Relaxed structures from a DFT study of these cases:
- interstitial C in Al3Ti (I4/mmm)
- interstitial C next to a vacancy of Ti in Al3Ti (I4/mmm)
- interstitial C next to a vacancy of Al in Al3Ti (I4/mmm)

They can include metastable forms and reference structures, such as a clean host or a free molecule. Learned potentials proposed many of the starting structures, and made any amorphous part.

A periodic cell (Al191CTi64), relaxed in r2SCAN:
256
Lattice="0 0 17.1116 0 15.3065 8.5558 -15.3065 0 8.5558" pbc="T T T"
Al -1.949 0.03 2.167
Al -7.656 0.004 4.283
Al -3.836 0.001 4.268
Ti -1.911 1.904 4.258
Al -3.824 3.825 4.276
Al -0.002 3.836 4.273
Al -9.57 0.005 6.415
Al -5.74 0.001 6.416
Al -1.914 0 6.406
Al -7.653 1.914 6.419
Al -3.826 1.911 6.413
Al -0.002 1.913 6.412
Al -5.738 3.826 6.416
Al -1.911 3.828 6.413
Al -3.829 5.74 6.415
Al -1.914 7.653 6.417
Ti -11.474 0.013 8.556
Ti -7.653 0 8.556
Ti -0.003 -0.001 8.556
Al -13.496 1.812 8.556
Al -9.569 1.915 8.556
Al -5.736 1.912 8.556
Al -1.913 1.912 8.556
Ti -11.499 3.809 8.556
Ti -7.656 3.823 8.556
Ti -3.822 3.827 8.556
Ti -0.003 3.828 8.556
Al -9.575 5.731 8.556
Al -5.746 5.731 8.556
Al -1.912 5.745 8.556
Ti -7.665 7.64 8.556
Ti -3.845 7.643 8.556
Al -1.912 9.482 8.556
C -1.893 11.461 8.556
Ti -1.706 13.574 8.556
Al -13.328 0.023 10.731
Al -9.57 0.005 10.697
Al -5.74 0.001 10.696
Al -1.914 0 10.705
Al -11.47 1.931 10.689
Al -7.653 1.914 10.693
Al -3.826 1.911 10.698
Al -0.002 1.913 10.699
Al -15.296 1.969 10.724
Al -13.382 3.833 10.688
Al -9.563 3.828 10.694
Al -5.738 3.826 10.695
Al -1.911 3.828 10.699
Al -11.48 5.741 10.692
Al -7.657 5.734 10.695
Al -3.829 5.74 10.697
Al -9.568 7.649 10.694
Al -5.754 7.641 10.697
Al -1.914 7.653 10.694
Al -7.662 9.56 10.698
Al -3.866 9.552 10.708
Al -5.767 11.484 10.704
Al -1.906 11.476 10.68
Al -3.862 13.417 10.659
Al -15.303 0.003 12.826
Al -11.468 0.005 12.835
Al -7.656 0.004 12.828
Al -3.836 0.001 12.843
Ti -13.396 1.914 12.822
Ti -9.561 1.92 12.835
Ti -5.747 1.918 12.83
Al -11.48 3.827 12.833
Al -7.652 3.83 12.83
Al -3.824 3.825 12.836
Al -0.002 3.836 12.838
Ti -13.391 5.745 12.834
Ti -9.565 5.737 12.834
Ti -5.738 5.741 12.835
Ti -1.916 5.749 12.83
Al -11.471 7.647 12.825
Al -7.654 7.651 12.84
Al -3.829 7.658 12.838
Al 0.001 7.656 12.839
Ti -13.38 9.554 12.825
Ti -9.565 9.565 12.834
Ti -5.745 9.567 12.835
Ti -1.915 9.578 12.805
Al -7.657 11.48 12.84
Al -3.838 11.488 12.82
Ti -9.561 13.394 12.831
Ti -5.748 13.396 12.829
Ti -1.907 13.392 12.776
Ti -1.911 1.904 12.854
Al -1.949 0.03 14.945
Al -13.396 0.001 14.969
Al -9.569 0.006 14.972
Al -5.762 0.015 14.968
Al -11.482 1.913 14.97
Al -7.66 1.925 14.971
Al -3.841 1.932 14.976
Al -13.398 3.826 14.968
Al -9.567 3.828 14.97
Al -5.744 3.833 14.973
Al -1.919 3.828 14.981
Al -15.304 5.742 14.971
Al -11.473 5.731 14.969
Al -7.649 5.74 14.974
Al -3.824 5.742 14.974
Al -0.002 5.736 14.971
Al -13.372 7.635 14.967
Al -9.561 7.649 14.973
Al -5.737 7.655 14.976
Al -1.913 7.654 14.97
Al -15.26 9.542 14.951
Al -11.465 9.553 14.968
Al -7.654 9.57 14.976
Al -3.825 9.571 14.966
Al -0.001 9.567 14.969
Al -13.351 11.465 14.957
Al -9.569 11.482 14.974
Al -5.739 11.483 14.97
Al -1.911 11.482 14.956
Al -11.475 13.394 14.977
Al -7.658 13.396 14.975
Al -3.826 13.397 14.962
Al -0.001 13.394 14.964
Ti -11.483 0.002 17.112
Ti -7.672 0.018 17.112
Ti -3.877 0.026 17.112
Al -1.779 1.76 17.112
Al -13.399 1.912 17.112
Al -9.574 1.92 17.112
Al -5.754 1.928 17.112
Ti -11.483 3.822 17.112
Ti -7.655 3.83 17.112
Ti -3.797 3.792 17.112
Ti -0.001 3.823 17.112
Al -13.386 5.729 17.112
Al -9.562 5.734 17.112
Al -5.73 5.736 17.112
Al -1.911 5.731 17.112
Ti -15.284 7.641 17.112
Ti -11.462 7.634 17.112
Ti -7.652 7.654 17.112
Ti -3.821 7.655 17.112
Ti -0.003 7.656 17.112
Al -13.341 9.514 17.112
Al -9.574 9.575 17.112
Al -5.737 9.571 17.112
Al -1.913 9.571 17.112
Ti -15.174 11.426 17.112
Ti -11.53 11.512 17.112
Ti -7.655 11.485 17.112
Ti -3.82 11.485 17.112
Ti -0.003 11.481 17.112
Al -9.579 13.396 17.112
Al -5.738 13.394 17.112
Al -1.911 13.395 17.112
Al -13.527 13.574 17.112
Ti -3.824 15.305 17.112
Al -3.841 1.932 19.247
Al -5.744 3.833 19.25
Al -1.919 3.828 19.243
Al -7.649 5.74 19.249
Al -3.824 5.742 19.249
Al -5.737 7.655 19.248
Al -7.654 9.57 19.247
Al -9.569 11.482 19.249
Al -11.475 13.394 19.246
Al -7.658 13.396 19.248
Al -13.396 0.001 19.254
Al -9.569 0.006 19.251
Al -5.762 0.015 19.255
Al -11.482 1.913 19.254
Al -7.66 1.925 19.252
Al -13.398 3.826 19.255
Al -9.567 3.828 19.253
Al -15.304 5.742 19.252
Al -11.473 5.731 19.254
Al -0.002 5.736 19.252
Al -13.372 7.635 19.256
Al -9.561 7.649 19.25
Al -1.913 7.654 19.253
Al -15.26 9.542 19.272
Al -11.465 9.553 19.256
Al -3.825 9.571 19.257
Al -0.001 9.567 19.254
Al -13.351 11.465 19.266
Al -5.739 11.483 19.253
Al -1.911 11.482 19.267
Al -15.241 13.372 19.299
Al -3.826 13.397 19.261
Al -0.001 13.394 19.26
Al -15.303 0.003 21.397
Al -11.468 0.005 21.388
Ti -13.396 1.914 21.402
Ti -9.561 1.92 21.388
Ti -5.747 1.918 21.393
Al -11.48 3.827 21.39
Al -7.652 3.83 21.393
Ti -13.391 5.745 21.389
Ti -9.565 5.737 21.39
Ti -5.738 5.741 21.389
Ti -1.916 5.749 21.393
Al -11.471 7.647 21.398
Al -7.654 7.651 21.383
Al -3.829 7.658 21.385
Al 0.001 7.656 21.384
Ti -13.38 9.554 21.398
Ti -9.565 9.565 21.389
Ti -5.745 9.567 21.388
Ti -1.915 9.578 21.418
Al -15.288 11.472 21.391
Al -11.476 11.482 21.396
Al -7.657 11.48 21.383
Al -3.838 11.488 21.403
Ti -13.393 13.401 21.378
Ti -9.561 13.394 21.392
Ti -5.748 13.396 21.394
Ti -1.907 13.392 21.447
Al -13.328 0.023 23.493
Al -11.47 1.931 23.534
Al -15.296 1.969 23.5
Al -13.382 3.833 23.536
Al -9.563 3.828 23.53
Al -11.48 5.741 23.531
Al -7.657 5.734 23.529
Al -9.568 7.649 23.529
Al -5.754 7.641 23.526
Al -13.394 7.651 23.531
Al -11.479 9.565 23.53
Al -7.662 9.56 23.525
Al -3.866 9.552 23.516
Al -13.394 11.48 23.528
Al -9.568 11.479 23.528
Al -5.767 11.484 23.52
Al -1.906 11.476 23.543
Al -11.48 13.398 23.526
Al -7.667 13.4 23.524
Al -3.862 13.417 23.564
Al -13.397 5.735 25.667
Ti -11.483 7.65 25.667
Al -5.774 9.536 25.667
Al -13.395 9.568 25.667
Al -9.57 9.565 25.667
Ti -11.484 11.483 25.667
Ti -7.651 11.478 25.667
Ti -3.912 11.487 25.667
Al -13.396 13.395 25.667
Al -9.57 13.395 25.667
Al -5.789 13.426 25.667
Al -13.394 7.651 27.804
Al -11.479 9.565 27.805
Al -13.394 11.48 27.807
Al -9.568 11.479 27.806
Al -11.48 13.398 27.809
Al -7.667 13.4 27.811
Al -15.288 11.472 29.944
Al -11.476 11.482 29.939
Ti -13.393 13.401 29.957
Al -15.241 13.372 32.036

A periodic cell (Al191CTi64), relaxed in r2SCAN:
256
Lattice="0 0 17.1116 0 15.3065 8.5558 -15.3065 0 8.5558" pbc="T T T"
Al -0.004 1.903 2.138
Al -7.66 0.006 4.284
Ti -5.74 1.914 4.277
Ti -1.913 1.909 4.274
Al -0.002 3.826 4.274
Al -9.564 0.006 6.418
Al -5.74 0.003 6.418
Al -1.913 0 6.412
Al -7.651 1.918 6.417
Al -3.824 1.916 6.414
Al -0.003 1.916 6.414
Al -5.737 3.828 6.414
Al -1.913 3.834 6.414
Al -3.827 5.748 6.412
Al 0.001 5.748 6.412
Al -1.913 7.677 6.392
Al -1.913 9.534 8.435
Ti -11.464 0.014 8.557
Ti -7.651 0.004 8.556
Ti -3.825 0.001 8.552
Ti -0.002 0.001 8.552
Al -9.561 1.919 8.555
Al -5.736 1.918 8.554
Al -1.913 1.919 8.553
Ti -11.483 3.823 8.554
Ti -7.651 3.83 8.554
Ti -3.823 3.837 8.552
Ti -0.004 3.837 8.552
Al -9.572 5.734 8.555
Al -5.741 5.743 8.551
Al -1.913 5.76 8.551
Ti -7.669 7.639 8.557
Ti -3.837 7.666 8.553
C -1.913 11.48 8.704
Al -13.377 0.011 10.7
Al -9.559 0.006 10.696
Al -5.738 0.002 10.691
Al -1.913 0.008 10.684
Al -11.474 1.918 10.695
Al -7.648 1.918 10.693
Al -3.827 1.919 10.689
Al 0 1.919 10.689
Al -13.397 3.82 10.692
Al -9.567 3.827 10.695
Al -5.736 3.833 10.692
Al -1.913 3.834 10.689
Al -11.485 5.735 10.693
Al -7.659 5.735 10.695
Al -3.823 5.75 10.694
Al -0.004 5.75 10.694
Al -9.574 7.648 10.696
Al -5.756 7.643 10.7
Al -1.913 7.683 10.679
Al -7.666 9.559 10.702
Al -3.873 9.551 10.722
Al -5.771 11.48 10.719
Al -3.873 13.409 10.722
Al -1.913 15.277 10.679
Al -1.913 11.48 10.774
Al -11.473 0.006 12.84
Al -7.651 0.003 12.832
Al -3.835 0.001 12.821
Ti -13.393 1.914 12.833
Ti -9.563 1.916 12.834
Ti -5.74 1.918 12.83
Ti -1.913 1.907 12.828
Al -11.48 3.825 12.833
Al -7.653 3.828 12.833
Al -3.825 3.827 12.83
Al -0.002 3.827 12.83
Ti -13.393 5.735 12.83
Ti -9.57 5.737 12.834
Ti -5.74 5.739 12.833
Ti -1.913 5.744 12.83
Al -7.66 7.647 12.84
Al -11.482 7.65 12.832
Al -3.83 7.655 12.836
Ti -9.57 9.563 12.836
Ti -5.755 9.56 12.844
Ti -1.913 9.572 12.816
Al -7.663 11.48 12.842
Al -3.848 11.48 12.845
Ti -5.755 13.399 12.843
Ti -1.913 13.387 12.816
Al -3.83 15.305 12.836
Al -15.292 9.586 14.943
Al -13.393 0.003 14.974
Al -9.569 0.006 14.974
Al -11.482 1.918 14.973
Al -7.652 1.914 14.971
Al -3.827 1.905 14.968
Al 0.001 1.905 14.968
Al -13.397 3.828 14.969
Al -9.567 3.827 14.971
Al -5.737 3.825 14.969
Al -1.913 3.819 14.969
Al -11.482 5.739 14.971
Al -7.651 5.736 14.973
Al -3.824 5.737 14.97
Al -0.003 5.737 14.97
Al -9.564 7.648 14.974
Al -13.397 7.659 14.967
Al -5.74 7.65 14.974
Al -1.913 7.653 14.968
Al -11.473 9.561 14.971
Al -7.655 9.564 14.976
Al -3.828 9.566 14.972
Al 0.001 9.566 14.972
Al -13.377 11.48 14.969
Al -9.568 11.48 14.976
Al -5.745 11.48 14.977
Al -1.913 11.48 14.965
Al -11.473 13.399 14.971
Al -7.655 13.395 14.976
Al -3.828 13.394 14.972
Al 0.001 13.394 14.972
Ti -11.482 0.004 17.112
Ti -7.669 0.014 17.113
Al -13.397 1.918 17.109
Al -9.572 1.919 17.111
Al -5.741 1.911 17.106
Al -1.913 1.893 17.106
Ti -11.483 3.83 17.11
Ti -7.651 3.823 17.11
Ti -3.823 3.817 17.108
Ti -0.004 3.817 17.108
Al -13.392 5.743 17.106
Al -9.561 5.734 17.111
Al -5.736 5.735 17.109
Al -1.913 5.735 17.109
Ti -11.464 7.639 17.113
Ti -7.651 7.649 17.112
Ti -15.296 7.666 17.109
Ti -3.825 7.652 17.108
Ti -0.002 7.652 17.108
Al -13.354 9.536 17.113
Al -9.564 9.565 17.113
Al -5.739 9.567 17.115
Al -1.913 9.567 17.11
Ti -15.22 11.48 17.144
Ti -11.481 11.48 17.115
Ti -7.652 11.48 17.113
Ti -3.825 11.48 17.111
Ti -0.001 11.48 17.111
Al -13.354 13.424 17.113
Al -9.564 13.395 17.113
Al -5.739 13.393 17.115
Al -1.913 13.392 17.11
Ti -15.296 15.294 17.109
Al -13.395 0.002 19.247
Al -11.485 1.918 19.249
Al -3.823 1.903 19.249
Al -13.397 3.833 19.248
Al -5.736 3.82 19.248
Al -1.913 3.82 19.245
Al -7.648 5.735 19.249
Al -3.827 5.734 19.245
Al 0 5.734 19.245
Al -1.913 7.645 19.24
Al -5.738 7.651 19.247
Al -7.651 9.567 19.249
Al -7.651 13.393 19.249
Al -9.574 0.006 19.252
Al -5.756 0.011 19.255
Al -7.659 1.918 19.251
Al -9.567 3.827 19.25
Al -11.474 5.735 19.251
Al -13.377 7.643 19.255
Al -9.559 7.648 19.252
Al -15.26 9.551 19.277
Al -11.467 9.559 19.257
Al -3.823 9.568 19.253
Al -0.004 9.568 19.253
Al -13.362 11.48 19.275
Al -9.565 11.48 19.252
Al -5.732 11.48 19.256
Al -1.913 11.48 19.258
Al -15.26 13.409 19.277
Al -11.467 13.401 19.257
Al -3.823 13.392 19.253
Al -0.004 13.392 19.253
Al -15.298 0.001 21.377
Al -11.482 0.003 21.388
Ti -13.393 1.918 21.386
Ti -9.57 1.916 21.39
Al -11.48 3.828 21.389
Al -7.653 3.825 21.389
Al -3.825 3.826 21.386
Ti -13.393 5.739 21.389
Ti -9.563 5.737 21.39
Ti -5.74 5.735 21.386
Ti -1.913 5.746 21.384
Al -11.473 7.647 21.396
Al -15.303 7.655 21.392
Al -7.651 7.65 21.388
Al -3.835 7.652 21.377
Ti -1.913 9.548 21.379
Ti -13.378 9.56 21.399
Ti -9.563 9.563 21.392
Ti -5.743 9.569 21.384
Al -15.285 11.48 21.401
Al -11.47 11.48 21.398
Al -7.655 11.48 21.385
Al -3.8 11.48 21.447
Al -0.027 11.48 21.447
Ti -13.378 13.399 21.399
Ti -9.563 13.396 21.392
Ti -5.743 13.39 21.384
Ti -1.913 13.412 21.379
Al -15.303 15.305 21.392
Al -11.481 1.914 23.526
Al -13.397 3.825 23.525
Al -9.567 3.827 23.527
Al -11.482 5.736 23.529
Al -7.652 5.739 23.526
Al -9.569 7.648 23.53
Al -13.393 7.65 23.53
Al -5.737 7.659 23.523
Al -11.478 9.564 23.532
Al -7.66 9.561 23.527
Al -3.842 9.586 23.498
Al -13.388 11.48 23.533
Al -9.565 11.48 23.532
Al -5.756 11.48 23.525
Al -11.478 13.395 23.532
Al -7.66 13.399 23.527
Al -3.842 13.373 23.498
Al -5.737 15.3 23.523
Al -1.913 15.282 23.504
Al -1.913 13.426 25.547
Al -13.392 1.911 25.662
Al -13.397 5.735 25.665
Ti -11.482 7.649 25.668
Al -5.779 9.536 25.669
Al -13.394 9.567 25.671
Al -9.569 9.565 25.669
Ti -11.481 11.48 25.669
Ti -7.652 11.48 25.671
Ti -3.913 11.48 25.7
Al -13.394 13.393 25.671
Al -9.569 13.395 25.669
Al -5.779 13.424 25.669
Ti -3.837 15.294 25.665
Al -13.395 7.651 27.803
Al -11.482 9.567 27.805
Al -13.401 11.48 27.812
Al -9.568 11.48 27.808
Al -11.482 13.393 27.805
Al -7.666 13.401 27.813
Al -15.298 7.652 29.933
Ti -13.39 9.569 29.94
Al -11.479 11.48 29.941
Ti -13.39 13.39 29.94
Ti -9.57 13.396 29.947
Al -15.292 13.373 32.054
Al -13.397 15.3 32.079
